[r2SCAN] monoclinic Zr19Te20 in Pm: magnetic moment per atom = 0.0 μB/atom
[r2SCAN] Tl2AgAuHfTe4 in Pccm, neutral Ag vacancy: change in total cell magnetization due to one vacancy = 0.00 μB
[r2SCAN] tetragonal ordered Ta0.5Nb0.5 in P42/mmc, (212) face: E_surf = 2.5 J/m2
[r2SCAN] tetragonal Pt5TaSi in P4/mmm: shear modulus G = 74 GPa, Young's modulus = 202 GPa
[r2SCAN] trigonal Au12Ba2Ge7 in P-3, (0001) face: E_surf = 0.6 J/m2
[r2SCAN+U] monoclinic Bi2SrO4 in C2/m: shear modulus G = 15 GPa, Young's modulus = 37 GPa
[r2SCAN] orthorhombic AgHf in Cmcm: bulk modulus K = 120 GPa
[r2SCAN] orthorhombic VNbO4 in Pbcn, (111) face: E_surf = 1.0 J/m2